C15 HfNi2 [Fd-3m] | DFT (r2SCAN) | C11: 309 GPa | C12: 138 GPa | C44: 101 GPa
C10H10Cl2HgN6O2 [P-1] | r2SCAN+rVV10 | C11: 24.5 GPa | C12: 15.1 GPa | C13: 6.2 GPa | C22: 24.3 GPa | C23: 14.3 GPa | C33: 37.2 GPa
Hf2RhAu [C2/m] | DFT (r2SCAN) | C11: 283 GPa | C12: 130 GPa | C13: 114 GPa | C22: 191 GPa | C23: 129 GPa | C33: 277 GPa
Mg4Pd2CuAu [R-3m] | DFT (r2SCAN) | C11: 160 GPa | C12: 68.7 GPa | C13: 53.7 GPa | C33: 174 GPa | C44: 29.5 GPa | C14: -23.0 GPa
MoAl4 [Cm] | DFT (r2SCAN) | C46: -11.5 GPa
Zr2TaC3 [I4/mmm] | DFT (r2SCAN) | C11: 520 GPa | C12: 149 GPa | C13: 114 GPa | C33: 570 GPa | C44: 190 GPa | C66: 219 GPa
Co13Ni2 [P-1] | DFT (r2SCAN) | C44: 56.0 GPa | C55: 135 GPa | C66: 105 GPa | C14: -0.5 GPa | C15: -0.4 GPa | C16: 69.5 GPa
RbSbBrF3 [P-1] | DFT (r2SCAN) | C11: 29.2 GPa | C12: 11.5 GPa | C13: 11.8 GPa | C22: 25.7 GPa | C23: 12.9 GPa | C33: 33.1 GPa